Calculated properties

## TeS (space group P212121)
rev-vdW-DF2 results
calculated largest energy gap near the Fermi level: 0.874 eV
calculated gap between the highest occupied and lowest unoccupied levels: 0.874 eV

## tetragonal K₅AuO₂Te (space group P4/mmm)
PBE0 results
calculated largest energy gap near the Fermi level: 3.162 eV
calculated gap between the highest occupied and lowest unoccupied levels: 3.162 eV